orthorhombic SnTi3 (#63), +1.12% shear strain between [100] and [010] by r2SCAN → mean nearest-neighbour distance 2.819 Å, shortest Sn–neighbor distance in the first coordination shell 2.865 Å, longest Sn–neighbour distance in the first coordination sphere 3.069 Å
Sr3Ge2O7 (Cmcm), on the lattice of Sr3Sn2O7 by r2SCAN → mean nearest-neighbour distance 2.134 Å, mean Ge-site bond distance (CN = 6) 1.994 Å
MgCdAgInS4 (Cm), +5.4% shear strain between [001] and [010] by r2SCAN → mean nearest-neighbour distance 2.458 Å, shortest Mg–neighbor distance in the first coordination shell 2.401 Å, longest Mg–neighbour distance in the first coordination sphere 2.514 Å
orthorhombic In3B2As5 (#44), +3% biaxial strain in the (100) plane, other dimensions held by r2SCAN → mean nearest-neighbour distance 2.317 Å, shortest As–neighbor distance in the first coordination shell 2.136 Å, longest As–neighbour distance in the first coordination sphere 2.274 Å
tetragonal Au7CoSi2 (#139), on the lattice of CoPt7Si2 by r2SCAN → mean nearest-neighbour distance 2.517 Å, mean radius of the first coordination shell around the gold site 2.666 Å
Ti3TaCo4Al4 (Pmm2), +1% biaxial strain in the (001) plane, other dimensions held by r2SCAN → mean nearest-neighbour distance 2.632 Å, shortest Ta–neighbor distance in the first coordination shell 2.625 Å, longest Ta–neighbour distance in the first coordination sphere 2.847 Å
trigonal Al5Pt (#164), on the lattice of NiAl5 by r2SCAN → mean nearest-neighbour distance 2.675 Å, mean Pt-site bond distance (CN = 6) 2.596 Å
Sb4SSeTe4, freestanding sheet, +2% uniaxial strain along a shortest lattice vector, other dimensions held by r2SCAN → mean nearest-neighbour distance 2.854 Å, separation of the outermost nuclei along the surface normal 7.288 Å, shortest Te–neighbor distance in the first coordination shell 2.892 Å, longest Te–neighbour distance in the first coordination sphere 3.333 Å
tetragonal TiSiO4 (#88), +4.5% uniaxial strain along [110], other dimensions held by r2SCAN → mean nearest-neighbour distance 1.725 Å, shortest Si–neighbor distance in the first coordination shell 1.667 Å, longest Si–neighbour distance in the first coordination sphere 1.681 Å
LaCr2Si2 (I4/mmm), +1.6% uniaxial strain along [110], other dimensions held by PBEsol → mean nearest-neighbour distance 2.586 Å, shortest La–neighbor distance in the first coordination shell 3.118 Å, longest La–neighbour distance in the first coordination sphere 3.350 Å
tetragonal LiRbSe (#129), +2.4% uniaxial strain along [100], other dimensions held by PBEsol → mean nearest-neighbour distance 2.892 Å, shortest Rb–neighbor distance in the first coordination shell 3.393 Å, longest Rb–neighbour distance in the first coordination sphere 4.069 Å
tetragonal CuY2O4 (#139), on the lattice of Ce2CuO4 by PBEsol → mean nearest-neighbour distance 2.134 Å, mean Y-site bond distance (CN = 8) 2.465 Å
rhombohedral Al3SbO7 (#160), on the lattice of Al3PO7 by r2SCAN → mean nearest-neighbour distance 1.779 Å, mean Sb-site bond distance (CN = 4) 1.832 Å
rhombohedral Pd4BaO8 (#166), on the lattice of BaNi4O8 by r2SCAN → mean nearest-neighbour distance 2.019 Å, mean Pd-site bond distance (CN = 6) 2.020 Å
YAP (AlYO3), +1% biaxial strain in the (001) plane, other dimensions held by HSE06 → mean nearest-neighbour distance 1.982 Å, shortest Al–neighbor distance in the first coordination shell 1.913 Å, longest Al–neighbour distance in the first coordination sphere 1.939 Å
Ni2Cu2Al3 (I4mm), +2.4% biaxial strain in the (001) plane, other dimensions held by r2SCAN → mean nearest-neighbour distance 2.515 Å, shortest Al–neighbor distance in the first coordination shell 2.451 Å, longest Al–neighbour distance in the first coordination sphere 3.068 Å